Calculated properties

C28H10F8Se4 [P21/c] by optB88-vdW (remark: doubtful) -> hole effective mass mh* harmonically averaged over directions 2.043 m_0
Co2Ni2CuRu2 [Pm] by HSE12 -> theoretical Eg 0.0 eV
W2P3 [C2/m] by PET-OMat-S (machine-learned potential) -> ΔHf -0.4 eV per atom
SrNiMnGe2 [I-4m2], -1.5% (110) biaxial strain by GAM (remark: doubtful) -> energy relative to the unstrained structure 4.002 meV atom⁻¹, mean biaxial stress (tension positive) -1.882 GPa
Pb4CdSe2Te3 [I4mm] by r²SCAN+rVV10 (remark: doubtful) -> hole effective mass mh* harmonically averaged over directions 0.271 m_0
Ge4SeSTe2 [I-4] by SevenNet-l3i5 (machine-learned potential) -> minimum optical phonon frequency ω_min at the Γ point (imaginary modes negative) -77.57 1/cm
CsScTe2 [Ama2], in the CsAlTe2 lattice by DFT-PBEsol -> Debye temperature from elastic constants 94.27 K
Nb4CoPt3Si4 [Pm] by MS-PBEl (remark: doubtful: it includes the strain energy of another functional's geometry) -> ΔHf -0.8 eV per atom